Computed values

1. Sr2HgAs2 in Cmc21: r2SCAN+rVV10 formation energy -1.1 eV per atom
2. Ca2BeI6 in Cm: r2SCAN+rVV10 volume 37 Å³ per atom
3. RbBe2(BO3)F2 in R32: r2SCAN+rVV10 lowest optical vibration at Γ 78 cm⁻¹, highest vibration at Γ, with the longitudinal shift 1400 cm⁻¹
4. KBr3 in Pbca: r2SCAN+rVV10 density 3.53 g/cm³, energy above competing phases 10 meV/atom, cohesive energy 2.37 eV/atom